Calculated properties

When the etch step (*Si)GeHCl2 → *SiCl + GeHCl(g) (GeHCl leaving) on Si(111), with one H on each top Si atom (1.15 nm² cell) is calculated with transition-state theory on r2SCAN+rVV10 (remark: this method missed its lab check on barriers; the products lie above the transition state), the log10 of the rate coefficient for barrier crossing in s⁻¹ at 25 °C is -9.5, the log10 of the rate coefficient for barrier crossing in s⁻¹ at 250 °C is 0.2 and the log10 of the rate coefficient for barrier crossing in s⁻¹ at 600 °C is 5.3.
When the reaction O-H* + SiH3(NiPr2) → O-SiH2(NiPr2)* + H2 (first ligand exchange) on amorphous SiO2 with 4.1 OH per nm² (1.45 nm² cell) is calculated with transition-state theory on HSE06-D3(BJ)//r2SCAN+rVV10 (remark: r2SCAN+rVV10 missed its lab check on barriers; one patch of a glass that a learned potential made), the base-10 log of the elementary-step rate constant, in s⁻¹, from the adsorbed initial state at 100 °C is -6.0, the base-10 log of the elementary-step rate constant, in s⁻¹, from the adsorbed initial state at 200 °C is -2.0, the base-10 log of the elementary-step rate constant, in s⁻¹, from the adsorbed initial state at 300 °C is 0.6 and the base-10 log of the elementary-step rate constant, in s⁻¹, from the adsorbed initial state at 400 °C is 2.5.
We ran transition-state theory on HSE06-D3(BJ)//r2SCAN+rVV10 on the reaction O-Zr(NMe2)3* + O3 → O-Zr(NMe2)2(NMeCH2-OOOH)* (oxidant's insertion; following O-H* + Zr(NMe2)4 → O-Zr(NMe2)3* + HNMe2; the grafted Zr is bonded to two O of the surface) on m-ZrO₂(1̄11) surface hydroxylated with 4.5 bridge-bonded OH per nm² (1.33 nm² cell) (remark: not checked against measurements; a higher saddle may lie on the way; a lower path may exist; an electron probably moves on adsorption; one determinant describes ozone poorly; the surface has already gained unpaired spins) and found that its log10[k(100 °C)/s⁻¹], starting from the adsorbed state is -1.0, its log10[k(200 °C)/s⁻¹], starting from the adsorbed state is 2.1, its log10[k(300 °C)/s⁻¹], starting from the adsorbed state is 4.2 and its log10[k(400 °C)/s⁻¹], starting from the adsorbed state is 5.7.
When the reaction In (adatom) + Ga (top layer) → In (top layer) + Ga (adatom) (an adatom's exchange into the top layer) on clean GaN (112̄0) (1.14 nm² cell) is calculated with transition-state theory on RPBE//r2SCAN+rVV10 (remark: not checked against measurements; its electronic state is in doubt), the log10 of the rate coefficient for crossing the barrier, in s⁻¹, at 700 °C is 2.3, the log10 of the rate coefficient for crossing the barrier, in s⁻¹, at 900 °C is 4.1 and the log10 of the rate coefficient for crossing the barrier, in s⁻¹, at 1100 °C is 5.4.
When the reaction NMe2* → NMe* + CH3* (ligand's decomposition on a metal; following HNMe2 → NMe2* + H) on bare Ir(111) surface (1.02 nm² cell) is calculated with transition-state theory on r2SCAN+rVV10, the log10 of the rate coefficient for crossing the barrier, in s⁻¹, at 100 °C is -7.9, the log10 of the rate coefficient for crossing the barrier, in s⁻¹, at 200 °C is -3.4, the log10 of the rate coefficient for crossing the barrier, in s⁻¹, at 300 °C is -0.4 and the log10 of the rate coefficient for crossing the barrier, in s⁻¹, at 400 °C is 1.7.
When the reaction O-AlMe2* + H2O → O-AlMe(OH)* + CH4 (co-reactant's ligand exchange; following O-H* + AlMe3 → O-AlMe2* + CH4; the grafted Al is bonded to one O and one OH of the surface) on amorphous InGaZnO₄ with 6.9 OH/nm² (1.16 nm² cell) is calculated with transition-state theory on HSE06-D3(BJ)//r2SCAN+rVV10 (remark: r2SCAN+rVV10 missed its lab check on barriers; one patch of a glass that a learned potential made; other bonds change too; the barrier may be largely the molecule's release from another site), the log10[k(300 °C)/s⁻¹], starting from the adsorbed state is 5.2 and the log10[k(400 °C)/s⁻¹], starting from the adsorbed state is 6.3.
When the reaction Ge (second layer) + Si (top layer) → Ge (top layer) + Si (second layer) (direct exchange between the top two layers; the two bonded atoms swap places directly, with no adatom or vacancy to help) on H-covered Si(001)-2×1, strained by +3.0% in its plane (2.51 nm² cell) is calculated with transition-state theory on RPBE//r2SCAN+rVV10 (remark: not checked against measurements), the log10 of the rate coefficient for crossing the barrier, in s⁻¹, at 400 °C is -10.1, the log10 of the rate coefficient for crossing the barrier, in s⁻¹, at 600 °C is -4.5, the log10 of the rate coefficient for crossing the barrier, in s⁻¹, at 800 °C is -1.0 and the log10 of the rate coefficient for crossing the barrier, in s⁻¹, at 1000 °C is 1.4.
When the reaction C (second layer) + Si (top layer) → C (top layer) + Si (second layer) (direct exchange between the top two layers; the two bonded atoms swap places directly, with no adatom or vacancy to help) on H-terminated Si(001)-(2×1) under +1.5% in-plane strain (2.44 nm² cell) is calculated with transition-state theory on HSE06-D3(BJ)//r2SCAN+rVV10 (remark: not checked against measurements), the log10 of the rate coefficient for crossing the barrier, in s⁻¹, at 400 °C is -8.9, the log10 of the rate coefficient for crossing the barrier, in s⁻¹, at 600 °C is -3.7, the log10 of the rate coefficient for crossing the barrier, in s⁻¹, at 800 °C is -0.5 and the log10 of the rate coefficient for crossing the barrier, in s⁻¹, at 1000 °C is 1.7.
We ran transition-state theory on r2SCAN+rVV10 on the etch step (*N)2(*NH)SiF + HF(g) + NH3(g) → (*N)2SiF2···*NH2 + NH3(g) (HF adding across the Si-N back bond (to *NH), with NH3 as the proton's relay) on (0001) surface of β-Si₃N₄ terminated by F (6.0 nm⁻²) and NH (6.0 nm⁻²) (1.50 nm² cell) (remark: this method missed its lab check on barriers; the products lie above the transition state) and found that its log base 10 of the per-second reaction rate constant of the adsorbed species at 25 °C is -8.1, its log base 10 of the per-second reaction rate constant of the adsorbed species at 250 °C is 0.1 and its log base 10 of the per-second reaction rate constant of the adsorbed species at 600 °C is 4.4.
We ran transition-state theory on r2SCAN+rVV10 on the reaction H2O(g) → OH* + H* (dissociative adsorption; OH goes to the Ga rest atom and H to the Ga adatom) at an adatom and the nearest rest atom (bare Ga and bare Ga) on clean GaN(0001)-2×2 with Ga adatoms (1.05 nm² cell) (remark: this method missed its lab check on barriers) and found that its log10[k(700 °C)/s⁻¹], starting from the adsorbed state is 10.1, its log10[k(900 °C)/s⁻¹], starting from the adsorbed state is 10.6 and its log10[k(1100 °C)/s⁻¹], starting from the adsorbed state is 10.9.
We ran transition-state theory on r2SCAN+rVV10 on the reaction O-H* + WF6 → O-WF5* + HF (first ligand exchange) on Ge(100)-(2×1), with one OH and one H on each dimer, and every OH on the same side of the row (1.28 nm² cell) (remark: this method missed its lab check on barriers) and found that its log10[k(300 °C)/s⁻¹], starting from the adsorbed state is 7.0 and its log10[k(400 °C)/s⁻¹], starting from the adsorbed state is 7.9.